Calculated properties

| crystal | theory | electric-field-induced band gap shift [meV] | gate voltage [V] | capacitance-equivalent oxide thickness [nm] |
|---|---|---|---|---|
| CN\|Si2\|CN at +2% strain with 20×10¹² holes per cm² | LDA (charged gate) | -8 | -6.37 | 1.70 |